{"formula": "RhAgF6", "sg": "R-3", "case": "Au substituting for Ag, 1 in 4", "xc": "MS-B86bl", "remark": "doubtful: it includes the strain energy of another functional's geometry", "substitution energy [eV]": 1.9}
{"formula": "Au3Y4Zn", "sg": "P4/mmm", "case": "Mg on the Zn site, site fraction 1/4", "xc": "HSE06", "density of states within about 0.4 eV of the Fermi level [states/eV per atom]": 0.493}